{"formula": "TaPd9Sn2", "sg": "P4/mmm", "xc": "DFT-r2SCAN", "density [g/cm3]": 12.04, "decomposition energy (negative if stable) [meV per atom]": 39, "E_coh per atom [eV atom⁻¹]": 4.74, "density of states at the Fermi level [per eV per atom]": 0.45}
{"formula": "TiVB2 (titanium vanadium boride)", "sg": "No. 38", "case": "(111) surface plane", "xc": "DFT-r2SCAN", "γ_surf [J m⁻²]": 3.22}